Computed values

| Compound | Case | Functional | Remark | +3/+2 ionization level above the VBM of bixbyite In$_2$O$_3$ [eV] | +2/+1 ionization level above the VBM of bixbyite In$_2$O$_3$ [eV] |
|---|---|---|---|---|---|
| amorphous Al$_2$O$_3$/bixbyite In$_2$O$_3$(001) heterostructure containing a near-interface W_In center with extra H | 3.7 Å into the bixbyite In2O3 from interface 1 | HSE06 | one site in one model; one charge is only metastable; the passivant doesn't stay bonded at the defect; this method missed its lab check | 2.85 | 3.30 |